PBEsol on r2SCAN geometries predicts that an extra W atom in amorphous Ir45Ta55 (relaxed from the largest voids, mean over sites) (remark: not checked against measurements; a learned potential made the glass) has a solution energy (against bulk W) of 0.49 eV and a solution energy at the easiest hop's saddle (against bulk W) of 2.16 eV.
RPBE on rescaled r2SCAN geometries gives P at a vacancy trap on the Al sublattice of TiAl (P4/mmm) (P coordinated by 8 Ti and 4 Al, vacancy formation energy included, P from PH3 releasing H2, removed Al referenced to elemental Al) (remark: not checked against measurements; run without spin, though r2SCAN would give the crystal moments) a solution energy (without zero-point energy) of -0.24 eV and a solution energy (with zero-point energy from r2SCAN) of -0.44 eV.
rev-vdW-DF2 on r2SCAN+rVV10 geometries gives one NH3 molecule in a-SiO2 (normal density, bond-switching model) (guest in the most stable position of one cell, its centre 2.11 Å from the nearest atom of the empty glass, nearest guest–host pair N–Si at 1.90 Å) (remark: not checked against measurements; the glass is a bond-switching model) a solution energy (from the free gas, negative if bound) of -0.81 eV.
rev-vdW-DF2 on r2SCAN+rVV10 geometries gives one H2O molecule in amorphous carbon-doped silicon oxide (SiCOH) with a methyl/Si molar ratio of two thirds (represented by Si27C18O45H54) (guest in the most stable position of one cell, its centre 2.75 Å from the nearest atom of the empty glass, nearest guest–host pair H–O at 2.10 Å) (remark: not checked against measurements; the glass is a bond-switching model) a solution energy (from the free gas, negative if bound) of -0.54 eV.
PBEsol on r2SCAN geometries gives interstitial Ga in amorphous AlN (q = +3, midgap Fermi level, mean over the most stable site in each supercell) (remark: not checked against measurements; a learned potential made the glass) a solution energy (against bulk Ga) of 1.73 eV and a solution energy (against a free Ga atom) of -1.34 eV.
r²SCAN gives a W_i center in VN (P-6m2) (remark: not checked against measurements; it pushes an atom of V off its site) a solution energy (against bulk W) of 10.79 eV.
PBEsol on r2SCAN geometries gives a W_Ti center in Ti5Si3 (P6_3/mcm) (most favorable crystallographically distinct site, rich conditions limited only by the pure elements or spontaneous vacancies, no other intermetallics or compounds included) (remark: not checked against measurements) a solution energy (Ti-rich, W from bulk W) of 0.49 eV and a solution energy (Si-rich, W from bulk W) of -0.86 eV.
DD-PBE0 on r2SCAN geometries predicts that interstitial Al in amorphous La2Si2O7 (q = +2, midgap Fermi level, mean over the most stable site in each supercell) (remark: not checked against measurements; a learned potential made the glass; charge or spin leaves the guest in some cells) has a solution energy (against a free Al atom) of -5.23 eV.
RPBE on r2SCAN geometries gives a Ru_Al center in NiAl (Pm-3m) (rich limits from the elemental reference phases or the onset of spontaneous vacancy formation, neglecting secondary compound phases) (remark: not checked against measurements) a solution energy (Ni-rich, Ru from bulk Ru) of 0.72 eV and a solution energy (Al-rich, Ru from bulk Ru) of 1.76 eV.
DD-PBE0 on r2SCAN geometries gives one La atom incorporated in the a-SiC:H network with 42% H (q = +2, midgap Fermi level, mean over the most stable site in each supercell) (remark: not checked against measurements; the glass is a bond-switching model; charge or spin leaves the guest in some cells) a solution energy (against a free La atom) of -2.01 eV.
DD-PBE0 on r2SCAN geometries gives interstitial In in amorphous Si3N4 (q = +2, midgap Fermi level, mean over the most stable site in each supercell) (remark: not checked against measurements; a learned potential made the glass; the guest binds to a flaw of the glass in some cells; the glass settled further in some cells) a solution energy (against a free In atom) of 0.28 eV.
r2SCAN on r2SCAN+rVV10 geometries predicts that one H2O molecule in a-Si:H supercell of composition H12Si108 (hydrogen atomic fraction 10%) (most stable site in a single supercell, center 2.69 Å from the nearest unperturbed host atom, shortest guest–host distance d(H–H) = 1.89 Å) (remark: not checked against measurements; a learned potential made the glass; for the intact gas, which may also react with the glass) has a solution energy (from the free gas, negative if bound) of -0.30 eV.
RPBE on r2SCAN geometries gives a Sn_Co center in CoSi2 (Fm-3m) (remark: not checked against measurements) a solution energy (against bulk Sn and bulk Co) of 3.82 eV.
r²SCAN predicts that an extra Mo atom in amorphous Ni60Nb40 (relaxed from the largest voids, mean over sites) (remark: not checked against measurements; a learned potential made the glass) has a solution energy (against bulk Mo) of 0.81 eV.
RPBE on r2SCAN geometries gives a Ni_i center in Mo2C (Pbcn) (remark: not checked against measurements) a solution energy (against bulk Ni) of 3.18 eV.
PBEsol on r2SCAN geometries predicts that a Si_Zr center in ZrN (Fm-3m) (remark: not checked against measurements) has a solution energy (against bulk Si and bulk Zr) of 4.61 eV.
r²SCAN gives a Ga_Al center in TiAl3 (I4/mmm) (energetically preferred site among the inequivalent ones) (remark: not checked against measurements) a solution energy (against bulk Ga and bulk Al) of -0.03 eV.
r2SCAN+rVV10 on r2SCAN geometries gives a single Ga impurity atom in a borosilicate glass of composition four B to 15 Si (q = +2, midgap Fermi level, mean over the most stable site in each supercell) (remark: not checked against measurements; the glass is a bond-switching model) a solution energy (against bulk Ga) of 4.28 eV and a solution energy (against a free Ga atom) of 1.25 eV.
PBE0-D3(BJ) on r2SCAN+rVV10 geometries predicts that one triplet O2 molecule in amorphous SiOCN with 11% H (modelled as Si40O40N18C10H14) (at one cell's lowest site, centred 2.77 Å from the nearest atom of the undisturbed glass, closest contact O to H 2.52 Å) (remark: not checked against measurements; the glass is a bond-switching model; the search can miss sites where the gas takes an electron or reacts) has a solution energy (from the free gas, negative if bound) of -0.23 eV.
PBEsol on r2SCAN geometries predicts that Co on N's site in MoN (Pnma) (rich limits set by the pure elements or spontaneous vacancies, ignoring other compounds) (remark: not checked against measurements; the perfect host can distort, which makes this less sure) has a solution energy (Mo-rich, Co from bulk Co) of 3.08 eV and a solution energy (N-rich, Co from bulk Co) of 4.15 eV.
r2SCAN+rVV10 gives one CO2 molecule in Si4O5N2 with an amorphous structure (guest in the most stable position of one cell, its centre 2.7 Å from the nearest atom of the empty glass, nearest guest–host pair C–O at 2.74 Å) (remark: not checked against measurements; a learned potential made the glass; for the intact gas, which may also react with the glass) a solution energy (from the free gas, negative if bound) of -0.46 eV and a zero-point correction to the solution energy of 0.04 eV.
r2SCAN+rVV10 on r2SCAN geometries gives an interstitial In in organosilicate glass (SiCOH) with a methyl-to-Si ratio of 1 (q = +2, midgap Fermi level, mean over the most stable site in each supercell) (remark: not checked against measurements; the glass is a bond-switching model) a solution energy (against bulk In) of 4.63 eV and a solution energy (against a free In atom) of 1.98 eV.
r2SCAN on r2SCAN+rVV10 geometries predicts that one H2 molecule in GeS2 with an amorphous structure (guest in the most stable position of one cell, its centre 3.26 Å from the nearest atom of the empty glass, nearest guest–host pair H–S at 3.18 Å) (remark: not checked against measurements; a learned potential made the glass) has a solution energy (from the free gas, negative if bound) of -0.02 eV.
r²SCAN predicts that F trapped at a vacancy of C in TaC (Fm-3m) (F next to 6 Ta and 12 C, including the vacancy's formation, F taken from F2 gas, removed C referred to the pure element) (remark: not checked against measurements) has a solution energy (without zero-point energy) of -1.69 eV and a solution energy (with zero-point energy) of -1.69 eV.